Relaxed structures from a DFT study of these cases:
- (1-ethyl-1,4-cyclohexadiene)(ethylbenzene)ruthenium adsorbed on a full inhibitor layer of 3-hexyne (bound by hexyne → C6H9* + ½ H2; 2.7 per nm²) on bare Cu(111)
- the reaction Ru(PhEt)(Et-chd) → Ru(PhEt)* + Et-chd* (Ru(PhEt)(Et-chd) = (1-ethyl-1,4-cyclohexadiene)(ethylbenzene)ruthenium) at a full inhibitor layer of 3-hexyne (bound by hexyne → C6H9* + ½ H2; 2.7 per nm²) on bare Cu(111)
- (1-ethyl-1,4-cyclohexadiene)(ethylbenzene)ruthenium adsorbed on a full inhibitor layer of 3-hexyne (bound by hexyne → C6H9* + ½ H2; 2.7 per nm²), less one molecule per cell, on bare Cu(111)
- the reaction Ru(PhEt)(Et-chd) → Ru(Et-chd)* + PhEt* (Ru(PhEt)(Et-chd) = (1-ethyl-1,4-cyclohexadiene)(ethylbenzene)ruthenium) at a full inhibitor layer of 3-hexyne (bound by hexyne → C6H9* + ½ H2; 2.7 per nm²), less one molecule per cell, on bare Cu(111)

They can include metastable forms and reference structures, such as a clean host or a free molecule. Learned potentials proposed many of the starting structures, and made any amorphous part.

A slab (C34Cu108H49Ru), relaxed in r2SCAN+rVV10 with the first 54 atoms held:
192
Lattice="13.0813 0 0 -6.5407 11.3288 0 0 0 27.5" pbc="T T F"
Cu 2.907 0 6
Cu 7.267 0 6
Cu 11.628 0 6
Cu 0.727 1.259 6
Cu 5.087 1.259 6
Cu 9.448 1.259 6
Cu -1.454 2.518 6
Cu 2.907 2.518 6
Cu 7.267 2.518 6
Cu 0.727 3.776 6
Cu 5.087 3.776 6
Cu 9.448 3.776 6
Cu -1.454 5.035 6
Cu 2.907 5.035 6
Cu 7.267 5.035 6
Cu -3.634 6.294 6
Cu 0.727 6.294 6
Cu 5.087 6.294 6
Cu -1.454 7.553 6
Cu 2.907 7.553 6
Cu 7.267 7.553 6
Cu -3.634 8.811 6
Cu 0.727 8.811 6
Cu 5.087 8.811 6
Cu -5.814 10.07 6
Cu -1.453 10.07 6
Cu 2.907 10.07 6
Cu 1.454 0 8.055
Cu 5.814 0 8.055
Cu 10.174 0 8.055
Cu -0.727 1.259 8.055
Cu 3.634 1.259 8.055
Cu 7.994 1.259 8.055
Cu 1.454 2.518 8.055
Cu 5.814 2.518 8.055
Cu 10.174 2.518 8.055
Cu -0.727 3.776 8.055
Cu 3.634 3.776 8.055
Cu 7.994 3.776 8.055
Cu -2.907 5.035 8.055
Cu 1.454 5.035 8.055
Cu 5.814 5.035 8.055
Cu -0.727 6.294 8.055
Cu 3.634 6.294 8.055
Cu 7.994 6.294 8.055
Cu -2.907 7.553 8.055
Cu 1.454 7.553 8.055
Cu 5.814 7.553 8.055
Cu -5.087 8.811 8.055
Cu -0.727 8.811 8.055
Cu 3.634 8.811 8.055
Cu -2.907 10.07 8.055
Cu 1.454 10.07 8.055
Cu 5.814 10.07 8.055
Cu 4.372 -0.001 10.103
Cu 2.182 1.227 10.105
Cu 6.526 1.246 10.136
Cu 10.884 1.235 10.071
Cu 0.001 2.511 10.115
Cu 4.36 2.502 10.098
Cu 8.717 2.505 10.083
Cu -2.175 3.777 10.11
Cu 2.155 3.757 10.089
Cu 6.528 3.79 10.097
Cu -0.005 5.018 10.146
Cu 4.315 5.046 10.137
Cu 8.695 5.021 10.107
Cu -2.176 6.258 10.094
Cu 2.171 6.285 10.084
Cu 6.513 6.291 10.098
Cu 0.009 7.525 10.098
Cu 4.37 7.543 10.138
Cu 8.716 7.538 10.079
Cu -2.17 8.813 10.075
Cu 2.179 8.814 10.076
Cu 6.537 8.781 10.117
Cu 4.37 10.034 10.122
Cu -4.348 10.068 10.095
Cu -0.02 10.084 10.117
Cu 2.141 11.323 10.121
Cu 6.523 11.306 10.076
Cu 0.73 1.181 12.112
Cu 9.437 1.259 12.12
Cu 11.595 2.448 12.088
Cu 2.889 2.493 12.091
Cu 7.273 2.574 12.097
Cu 5.046 3.795 12.102
Cu 9.422 3.762 12.116
Cu -3.599 6.26 12.107
Cu -1.457 7.544 12.069
Cu 2.885 7.587 12.096
Cu -3.619 8.772 12.095
Cu 0.738 8.814 12.078
Cu -5.77 10.077 12.081
Cu 2.902 10.079 12.12
Cu 5.083 11.31 12.122
Cu 5.084 1.369 12.223
Cu 0.695 3.616 12.24
Cu -1.473 5.004 12.243
Cu 2.789 5.004 12.187
Cu 7.218 5.075 12.185
Cu 0.742 6.38 12.189
Cu 7.385 7.54 12.156
Cu -1.496 9.979 12.184
Cu -3.577 11.312 12.196
Cu 4.951 6.237 12.256
Cu 5.117 8.824 12.251
Cu 0.731 11.326 12.265
C 6.567 6.349 13.649
C 5.728 0.137 13.737
C 0.007 4.896 13.726
C 1.356 5.029 13.678
C 5.723 7.424 13.713
C -2.159 11.316 13.691
H 11.167 1.436 14.418
C -1.201 5.061 14.38
C 5.473 8.598 14.401
C 0.386 11.239 14.387
H 7.544 0.768 14.644
H 4.447 8.877 14.632
H 2.703 1.993 14.682
H -1.766 4.171 14.652
H 7.825 4.974 14.73
H -1.005 7.184 14.653
H 0.043 9.14 14.679
H 3.131 4.634 14.838
H 2.801 7.109 14.808
H 7.549 9.007 14.75
C 7.026 5.69 14.942
H -3.9 10.841 14.871
C 3.588 0.044 14.993
C 2.134 5.057 14.986
H -2.621 6.568 15.001
H 6.492 10.409 14.992
H 5.486 4.186 15.055
C -1.555 6.343 15.084
C 6.572 9.328 15.122
H 1.684 9.643 15.071
C 0.635 9.946 15.119
C 11.404 1.145 15.44
C 3.313 1.477 15.434
C 2.255 6.48 15.52
H 4.246 2.034 15.552
H 0.013 2.477 15.626
H 7.458 6.475 15.578
H 3.195 11.099 15.571
H 1.619 4.426 15.721
C 5.898 4.984 15.681
H 1.272 6.929 15.675
H -2.376 10.849 15.767
H 8.308 2.762 15.93
H 5.092 5.682 15.921
C 10.587 0.183 16.101
C -0.596 1.724 16.116
H 9.648 4.839 16.115
H -1.307 6.277 16.151
H 6.53 9.127 16.2
H 0.356 10.034 16.177
H 2.772 1.494 16.383
H 2.793 6.488 16.471
H 6.265 4.54 16.609
C 8.79 3.023 16.871
H 7.636 0.602 17.034
H 4.44 8.271 16.953
C 9.353 4.412 17.072
Ru 10.6 1.974 17.372
C 4.359 11.042 17.411
C -0.363 1.371 17.473
H 5.837 2.275 17.512
H 8.663 5.131 17.553
H 2.596 9.858 17.577
H -1.582 4.604 17.773
C 10.57 4.056 17.897
C 7.587 1.093 18.009
H 0.418 1.871 18.032
C 8.562 2.234 18.031
C 4.295 8.587 17.987
C 11.964 0.334 18.094
C 3.575 9.936 18.058
H 5.454 0.716 18.255
C 6.152 1.557 18.272
H 3.717 7.815 18.498
H 5.277 8.644 18.462
H 7.871 0.346 18.759
H 12.187 0.044 19.115
C 10.343 3.283 19.062
H 3.393 10.195 19.105
H 6.067 2.043 19.247
C 8.911 2.895 19.354
H 8.253 3.735 19.64
H 11.093 3.228 19.843
H 8.868 2.157 20.159

A slab (C18Cu108H27), relaxed in r2SCAN+rVV10 with the first 54 atoms held:
153
Lattice="13.0813 0 0 -6.5407 11.3288 0 0 0 25" pbc="T T F"
Cu 2.907 0 6
Cu 7.267 0 6
Cu 11.628 0 6
Cu 0.727 1.259 6
Cu 5.087 1.259 6
Cu 9.448 1.259 6
Cu -1.454 2.518 6
Cu 2.907 2.518 6
Cu 7.267 2.518 6
Cu 0.727 3.776 6
Cu 5.087 3.776 6
Cu 9.448 3.776 6
Cu -1.454 5.035 6
Cu 2.907 5.035 6
Cu 7.267 5.035 6
Cu -3.634 6.294 6
Cu 0.727 6.294 6
Cu 5.087 6.294 6
Cu -1.454 7.553 6
Cu 2.907 7.553 6
Cu 7.267 7.553 6
Cu -3.634 8.811 6
Cu 0.727 8.811 6
Cu 5.087 8.811 6
Cu -5.814 10.07 6
Cu -1.453 10.07 6
Cu 2.907 10.07 6
Cu 1.454 0 8.056
Cu 5.814 0 8.056
Cu 10.174 0 8.056
Cu -0.727 1.259 8.056
Cu 3.634 1.259 8.056
Cu 7.994 1.259 8.056
Cu 1.454 2.518 8.056
Cu 5.814 2.518 8.056
Cu 10.174 2.518 8.056
Cu -0.727 3.776 8.056
Cu 3.634 3.776 8.056
Cu 7.994 3.776 8.056
Cu -2.907 5.035 8.056
Cu 1.454 5.035 8.056
Cu 5.814 5.035 8.056
Cu -0.727 6.294 8.056
Cu 3.634 6.294 8.056
Cu 7.994 6.294 8.056
Cu -2.907 7.553 8.056
Cu 1.454 7.553 8.056
Cu 5.814 7.553 8.056
Cu -5.087 8.811 8.056
Cu -0.727 8.811 8.056
Cu 3.634 8.811 8.056
Cu -2.907 10.07 8.056
Cu 1.454 10.07 8.056
Cu 5.814 10.07 8.056
Cu 2.182 1.225 10.107
Cu 6.527 1.249 10.128
Cu 10.887 1.234 10.075
Cu 0.001 2.508 10.113
Cu 4.36 2.501 10.094
Cu 8.72 2.503 10.082
Cu -2.173 3.771 10.108
Cu 2.156 3.757 10.088
Cu 6.528 3.795 10.095
Cu -0.005 5.017 10.144
Cu 4.314 5.047 10.133
Cu 8.697 5.022 10.107
Cu -2.174 6.258 10.097
Cu 2.167 6.284 10.083
Cu 6.514 6.295 10.102
Cu 0.007 7.525 10.102
Cu 4.368 7.543 10.134
Cu 8.715 7.539 10.083
Cu -2.169 8.812 10.079
Cu 2.178 8.815 10.076
Cu 6.535 8.782 10.123
Cu 4.371 10.036 10.122
Cu -4.347 10.067 10.097
Cu -0.018 10.086 10.121
Cu -2.167 11.325 10.106
Cu 2.144 11.325 10.12
Cu 6.524 11.304 10.077
Cu 0.733 1.176 12.115
Cu 9.447 1.26 12.127
Cu 11.601 2.438 12.099
Cu 2.89 2.492 12.09
Cu 7.273 2.584 12.085
Cu 5.046 3.791 12.097
Cu 9.423 3.763 12.112
Cu -3.598 6.264 12.108
Cu -1.456 7.542 12.079
Cu 2.877 7.579 12.088
Cu -3.617 8.774 12.1
Cu 0.737 8.815 12.085
Cu -5.768 10.074 12.086
Cu 2.9 10.078 12.117
Cu 5.085 11.307 12.13
Cu 5.08 1.366 12.211
Cu 0.7 3.614 12.227
Cu -1.475 5 12.236
Cu 2.788 5.008 12.188
Cu 7.223 5.085 12.189
Cu 4.958 6.23 12.244
Cu 0.735 6.379 12.198
Cu 7.384 7.55 12.173
Cu -1.485 9.974 12.199
Cu -3.57 11.305 12.2
Cu 7.278 0.013 12.253
Cu 5.101 8.82 12.253
C 5.763 0.177 13.744
C -0.007 4.844 13.727
C 1.335 5.03 13.679
C 6.566 6.374 13.665
C 5.688 7.418 13.724
C -2.116 11.306 13.693
C 6.981 0.071 14.386
C -1.226 4.928 14.372
C 5.299 8.562 14.395
H 7.537 0.986 14.576
H -1.761 4.001 14.566
H 4.241 8.713 14.598
H 2.804 2.011 14.707
H 3.127 4.659 14.818
H 7.869 5.05 14.757
H -1.172 7.041 14.79
H 2.695 7.129 14.801
H 0.328 9.291 14.803
H 7.288 9.253 14.824
H 5.545 4.128 14.934
H -3.876 10.854 14.851
C 3.624 0.03 14.991
C 2.121 5.054 14.982
C 7.017 5.705 14.959
H -2.73 6.278 15.122
H 1.907 10.012 15.138
H 6.029 10.464 15.103
C -1.648 6.133 15.17
C 6.267 9.4 15.184
C 0.83 10.184 15.183
C 3.383 1.461 15.458
C 2.211 6.474 15.532
H 4.328 1.99 15.606
C 5.901 4.905 15.619
H 7.366 6.494 15.638
H 1.626 4.397 15.707
H 1.219 6.882 15.734
H -2.361 10.804 15.757
H 5.057 5.551 15.868
H -1.368 6.009 16.224
H 6.233 9.126 16.246
H 0.552 10.315 16.236
H 2.824 1.475 16.396
H 6.253 4.423 16.534
H 2.791 6.497 16.458

A slab (C34Cu108H49Ru), relaxed in r2SCAN+rVV10 with the first 54 atoms held:
192
Lattice="13.0813 0 0 -6.5407 11.3288 0 0 0 27.5" pbc="T T F"
Cu 2.907 0 6
Cu 7.267 0 6
Cu 11.628 0 6
Cu 0.727 1.259 6
Cu 5.087 1.259 6
Cu 9.448 1.259 6
Cu -1.454 2.518 6
Cu 2.907 2.518 6
Cu 7.267 2.518 6
Cu 0.727 3.776 6
Cu 5.087 3.776 6
Cu 9.448 3.776 6
Cu -1.454 5.035 6
Cu 2.907 5.035 6
Cu 7.267 5.035 6
Cu -3.634 6.294 6
Cu 0.727 6.294 6
Cu 5.087 6.294 6
Cu -1.454 7.553 6
Cu 2.907 7.553 6
Cu 7.267 7.553 6
Cu -3.634 8.811 6
Cu 0.727 8.811 6
Cu 5.087 8.811 6
Cu -5.814 10.07 6
Cu -1.453 10.07 6
Cu 2.907 10.07 6
Cu 1.454 0 8.055
Cu 5.814 0 8.055
Cu 10.174 0 8.055
Cu -0.727 1.259 8.055
Cu 3.634 1.259 8.055
Cu 7.994 1.259 8.055
Cu 1.454 2.518 8.055
Cu 5.814 2.518 8.055
Cu 10.174 2.518 8.055
Cu -0.727 3.776 8.055
Cu 3.634 3.776 8.055
Cu 7.994 3.776 8.055
Cu -2.907 5.035 8.055
Cu 1.454 5.035 8.055
Cu 5.814 5.035 8.055
Cu -0.727 6.294 8.055
Cu 3.634 6.294 8.055
Cu 7.994 6.294 8.055
Cu -2.907 7.553 8.055
Cu 1.454 7.553 8.055
Cu 5.814 7.553 8.055
Cu -5.087 8.811 8.055
Cu -0.727 8.811 8.055
Cu 3.634 8.811 8.055
Cu -2.907 10.07 8.055
Cu 1.454 10.07 8.055
Cu 5.814 10.07 8.055
Cu 4.357 0.006 10.098
Cu 8.692 0 10.127
Cu 2.171 1.226 10.136
Cu 6.523 1.245 10.125
Cu 10.917 1.246 10.087
Cu 0.023 2.507 10.134
Cu 4.373 2.529 10.124
Cu 8.739 2.5 10.08
Cu -2.143 3.78 10.105
Cu 2.161 3.755 10.095
Cu 6.537 3.768 10.073
Cu 4.32 5.037 10.112
Cu 8.71 5.012 10.105
Cu -2.167 6.262 10.086
Cu 2.172 6.289 10.077
Cu 6.534 6.276 10.131
Cu 0.002 7.535 10.096
Cu 4.361 7.525 10.105
Cu 8.695 7.531 10.109
Cu -2.196 8.805 10.075
Cu 2.169 8.823 10.069
Cu 6.547 8.783 10.122
Cu -4.362 10.072 10.121
Cu -0.032 10.085 10.104
Cu 4.356 10.058 10.063
Cu 6.539 11.307 10.094
Cu 0.007 5.018 10.153
Cu 9.517 1.245 12.148
Cu -1.448 2.509 12.132
Cu 2.904 2.508 12.095
Cu 7.328 2.504 12.073
Cu 9.5 3.741 12.108
Cu -3.588 6.256 12.089
Cu -1.472 7.556 12.075
Cu 2.882 7.615 12.094
Cu -3.673 8.761 12.119
Cu 0.726 8.835 12.078
Cu 5.053 8.811 12.096
Cu -1.522 9.972 12.149
Cu 2.897 10.072 12.125
Cu 5.08 11.219 12.11
Cu 0.716 1.175 12.239
Cu 5.087 1.393 12.214
Cu 5.107 3.856 12.152
Cu 7.371 4.946 12.168
Cu 2.808 5.031 12.156
Cu 4.967 6.333 12.201
Cu 0.753 6.421 12.168
Cu -5.803 10.051 12.155
Cu -3.582 11.318 12.215
Cu 0.745 11.319 12.24
Cu 0.721 3.622 12.287
Cu -1.43 5.056 12.266
Cu 7.26 7.531 12.254
C 5.898 4.993 13.645
C 5.771 0.203 13.664
C 0.101 4.904 13.7
C 1.444 5.162 13.667
C 6.375 6.26 13.685
C -2.112 11.267 13.651
Ru 11.932 1.11 14.126
C -1.05 5.141 14.43
H 3.611 6.837 14.445
C 7.051 7.265 14.36
C 0.39 11.256 14.37
H 9.576 2.153 14.503
H 7.614 0.735 14.614
H -1.723 4.306 14.609
H 6.484 8.157 14.604
H 0.516 1.082 14.67
H 7.287 2.875 14.656
H 8.891 6.208 14.681
H 3.236 10.991 14.7
H 4.871 3.486 14.793
H -0.122 9.211 14.755
H -3.923 11.182 14.812
C 5.645 4.243 14.946
H -5.572 10.06 14.918
H 2.946 4.48 15.038
C 2.193 5.271 14.985
C -2.846 11.148 14.979
H -2.126 6.887 15.141
C 8.304 7.004 15.149
H -0.371 7.061 15.091
C 2.856 6.622 15.209
H 2.118 7.428 15.178
H -4.156 7.901 15.202
C 0.488 10.005 15.193
C -1.183 6.362 15.295
H 1.515 9.648 15.267
C 10.056 1.709 15.374
C 6.915 3.554 15.43
H 5.873 9.965 15.444
H -2.625 10.145 15.371
C 10.132 0.299 15.507
H 3.768 1.867 15.645
H 7.706 4.276 15.636
C 0.233 0.561 15.735
H 5.281 4.947 15.704
C 6.844 10.387 15.735
H 0.328 3.148 15.776
H 1.485 5.094 15.798
C 4.076 0.881 16
H 3.645 9.077 15.963
H 5.153 0.906 16.173
H 3.347 6.643 16.185
H 8.07 6.692 16.176
H 0.124 10.191 16.213
H 6.728 2.972 16.335
H 10.178 3.594 16.429
H -1.132 6.077 16.354
C 10.275 2.517 16.509
H 1.916 2.93 16.487
C 0.841 2.786 16.671
C 0.631 1.307 16.79
C 3.836 11.039 16.769
H 3.575 0.689 16.949
C 3.815 9.543 16.938
C 7.288 9.8 17.032
H 7.332 8.717 17.09
H 4.802 9.207 17.275
H 1.765 9.346 17.648
C 10.54 1.931 17.729
H 0.762 4.678 17.718
C 10.591 0.537 17.858
C 0.464 3.64 17.88
C 2.773 9.057 17.947
H 2.801 7.97 18.041
C 1.011 0.69 18.103
H -0.609 3.626 18.06
C -5.479 10.53 18.098
H 1.977 1.101 18.435
H 10.673 2.549 18.61
H 10.774 0.1 18.834
H 0.964 3.303 18.79
H 0.303 1.033 18.874
H 2.959 9.48 18.935
H -5.174 10.041 19.018

A slab (C34Cu108H49Ru), relaxed in r2SCAN+rVV10 with the first 54 atoms held:
192
Lattice="13.0813 0 0 -6.5407 11.3288 0 0 0 27.5" pbc="T T F"
Cu 2.907 0 6
Cu 7.267 0 6
Cu 11.628 0 6
Cu 0.727 1.259 6
Cu 5.087 1.259 6
Cu 9.448 1.259 6
Cu -1.454 2.518 6
Cu 2.907 2.518 6
Cu 7.267 2.518 6
Cu 0.727 3.776 6
Cu 5.087 3.776 6
Cu 9.448 3.776 6
Cu -1.454 5.035 6
Cu 2.907 5.035 6
Cu 7.267 5.035 6
Cu -3.634 6.294 6
Cu 0.727 6.294 6
Cu 5.087 6.294 6
Cu -1.454 7.553 6
Cu 2.907 7.553 6
Cu 7.267 7.553 6
Cu -3.634 8.811 6
Cu 0.727 8.811 6
Cu 5.087 8.811 6
Cu -5.814 10.07 6
Cu -1.453 10.07 6
Cu 2.907 10.07 6
Cu 1.454 0 8.055
Cu 5.814 0 8.055
Cu 10.174 0 8.055
Cu -0.727 1.259 8.055
Cu 3.634 1.259 8.055
Cu 7.994 1.259 8.055
Cu 1.454 2.518 8.055
Cu 5.814 2.518 8.055
Cu 10.174 2.518 8.055
Cu -0.727 3.776 8.055
Cu 3.634 3.776 8.055
Cu 7.994 3.776 8.055
Cu -2.907 5.035 8.055
Cu 1.454 5.035 8.055
Cu 5.814 5.035 8.055
Cu -0.727 6.294 8.055
Cu 3.634 6.294 8.055
Cu 7.994 6.294 8.055
Cu -2.907 7.553 8.055
Cu 1.454 7.553 8.055
Cu 5.814 7.553 8.055
Cu -5.087 8.811 8.055
Cu -0.727 8.811 8.055
Cu 3.634 8.811 8.055
Cu -2.907 10.07 8.055
Cu 1.454 10.07 8.055
Cu 5.814 10.07 8.055
Cu 2.154 1.236 10.087
Cu 10.896 1.243 10.09
Cu 6.518 1.255 10.106
Cu -0.009 2.513 10.126
Cu 4.356 2.489 10.093
Cu 8.727 2.517 10.053
Cu 2.171 3.718 10.119
Cu -2.158 3.775 10.126
Cu 6.53 3.789 10.081
Cu 0.003 5.022 10.142
Cu 4.318 5.039 10.124
Cu 8.707 5.017 10.106
Cu -2.165 6.261 10.11
Cu 2.173 6.292 10.077
Cu 6.511 6.289 10.087
Cu 0.01 7.537 10.105
Cu 4.362 7.544 10.141
Cu 8.713 7.528 10.073
Cu -2.174 8.819 10.086
Cu 2.181 8.83 10.095
Cu 6.524 8.772 10.114
Cu -4.371 10.065 10.098
Cu -0.03 10.075 10.103
Cu -2.199 11.316 10.134
Cu 2.183 11.318 10.077
Cu 6.501 11.298 10.089
Cu 4.368 10.04 10.173
Cu 7.282 2.581 12.05
Cu 7.302 0.01 12.087
Cu 0.652 1.184 12.113
Cu 9.394 1.302 12.07
Cu 5.055 3.768 12.08
Cu 9.445 3.784 12.113
Cu 2.802 4.989 12.139
Cu -3.584 6.269 12.119
Cu 7.382 7.525 12.149
Cu -1.452 7.579 12.084
Cu 2.887 7.603 12.103
Cu -3.632 8.782 12.069
Cu 0.739 8.85 12.106
Cu 7.233 10.049 12.091
Cu 5.196 1.306 12.242
Cu 2.941 2.397 12.182
Cu 11.582 2.449 12.176
Cu 0.728 3.618 12.225
Cu 7.225 5.065 12.154
Cu 4.942 6.225 12.237
Cu 0.745 6.405 12.17
Cu -1.46 10.052 12.234
Cu 2.903 10.107 12.226
Cu -3.76 11.275 12.167
Cu -1.445 5.019 12.271
Cu 5.107 8.807 12.301
Cu 5.03 11.328 12.263
C 1.419 5.101 13.64
C 6.571 6.262 13.616
C 4.556 0.085 13.719
C 3.624 1.09 13.661
C 0.086 4.864 13.723
C 5.726 7.356 13.69
H 7.149 2.535 14.169
H 7.374 0.054 14.277
Ru 10.075 0.934 14.396
C -1.118 4.942 14.399
C -1.661 10.277 14.432
C 5.662 8.479 14.492
H -1.633 4.007 14.6
H 2.773 7.321 14.624
H -0.62 10.008 14.586
H 0.035 2.354 14.678
H 2.621 2.657 14.743
H 9.344 3.644 14.714
H 7.664 4.761 14.703
H 3.291 4.906 14.691
H 12.177 0.087 14.825
H -1.081 7.048 14.841
H 7.775 8.411 14.793
H 4.708 8.928 14.761
C 8.018 0.687 14.889
C 3.073 1.683 14.943
C 2.269 5.237 14.894
C 7.033 5.622 14.916
H -2.865 8.54 14.901
C 7.68 2.145 15.053
H 7.086 9.989 15.126
H 2.234 1.037 15.23
C 9.079 2.691 15.164
C -1.514 6.125 15.236
C 6.905 8.919 15.21
H 1.981 9.433 15.208
H 5.271 4.454 15.303
H -2.601 6.239 15.258
C -2.682 9.555 15.264
H -3.634 10.086 15.25
H 7.67 6.349 15.438
C 2.301 6.68 15.377
H 1.291 7.059 15.546
C 12.409 0.64 15.748
C -0.108 1.905 15.657
H 1.874 4.59 15.682
H 4.905 2.418 15.825
C 5.885 5.197 15.819
C 8.819 0.087 15.901
H 7.051 2.367 15.93
C 4.057 1.79 16.098
H 5.246 6.046 16.073
C 9.854 2.133 16.196
C 2.201 9.941 16.154
H -1.169 5.998 16.272
H 2.869 6.768 16.307
H 6.846 8.686 16.282
H -2.342 9.473 16.302
H 4.448 0.813 16.385
H 3.167 9.555 16.504
H 10.744 2.633 16.558
H 0.659 3.594 16.718
H 6.257 4.748 16.743
C 0.263 2.592 16.808
H 0.151 9.992 16.866
C 12.284 0.042 17.004
C 9.212 1.038 17.016
H 3.568 2.233 16.97
H 5.323 10.376 17.089
C 1.124 9.619 17.195
H 1.04 8.544 17.366
H 8.355 1.383 17.623
H 9.93 0.578 17.694
C -0.393 0.717 18.143
C 0.131 2.014 18.067
H 1.353 10.094 18.152
H 2.114 3.994 18.541
H 0.544 4.792 18.638
H 12.589 0.241 19.114
C 1.205 4.081 19.14
C 0.534 2.73 19.331
H 1.198 2.071 19.901
H -0.357 2.852 19.958
H 1.48 4.511 20.103
